DFT results

## Ruddlesden-Popper Sr2FeO4, (001) surface, thickness t = 18.7 Å
PBE results
remark: doubtful
D(E) averaged from about 0.2 eV below to about 0.2 eV above EF: 0.253 states/eV per atom
spin polarization near the Fermi level: -43.66 %

## Sr (strontium) (Im-3m), (110) surface, thickness t = 6.6 Å
PBEsol results
remark: doubtful
D(E) averaged from about 0.2 eV below to about 0.2 eV above EF: 1.152 states/eV per atom

## TeSe (P4/mmm)
PBE results
D(E) averaged from about 0.2 eV below to about 0.2 eV above EF: 0.557 states/eV per atom
mean magnitude of the group velocity on the Fermi surface: 14.16 10⁵ m/s

## hafnium zirconium nickel phosphide (HfZrNiP) (P2_1/m), (010) surface, thickness t = 5.4 Å
PBE results
D(E) averaged from about 0.2 eV below to about 0.2 eV above EF: 1.179 states/eV per atom

## TiAlN2 (P3m1)
PBEsol results
D(E) averaged from about 0.2 eV below to about 0.2 eV above EF: 0.572 states/eV per atom
mean magnitude of the group velocity on the Fermi surface: 1.881 10⁵ m/s
GH: 88.42 GPa
Hill-averaged Young's modulus: 231.2 GPa
elastic stiffness c11: 338.2 GPa
elastic stiffness c12: 140.3 GPa
expt.: Ti0.5Al0.5N (alloy): Young's modulus = 450 GPa (film, sputtered coating, approximate value, residual stress -1.5 GPa)

## InGa2AsSb2 (P3m1)
BLYP results
D(E) averaged from about 0.2 eV below to about 0.2 eV above EF: 0.077 states/eV per atom

## Sn (elemental tin), (100) film, ~9 Å thick, outermost Sn replaced by Si
PBEsol results
D(E) averaged from about 0.2 eV below to about 0.2 eV above EF: 0.623 states/eV per atom

## MgAl (Fd-3m), (001) surface, 8.5 Å film
PBEsol results
remark: doubtful
D(E) averaged from about 0.2 eV below to about 0.2 eV above EF: 0.621 states/eV per atom

## β-brass (CuZn) (Pm-3m), (110) surface, thickness t = 12.5 Å
PBE results
remark: doubtful
D(E) averaged from about 0.2 eV below to about 0.2 eV above EF: 0.331 states/eV per atom

## zirconium tantalum carbide (ZrTaC2) (P4/mmm), (110) surface, thickness t = 6.9 Å
PW91 results
D(E) averaged from about 0.2 eV below to about 0.2 eV above EF: 0.289 states/eV per atom

## SnCu, (10-10) film, about 7 Å thick, with Au for the outermost Sn
PBEsol results
D(E) averaged from about 0.2 eV below to about 0.2 eV above EF: 0.454 states/eV per atom

## titanium palladium silicide (TiPdSi2) (Pmn2_1), (010) surface, thickness t = 11.8 Å
PW91 results
D(E) averaged from about 0.2 eV below to about 0.2 eV above EF: 0.628 states/eV per atom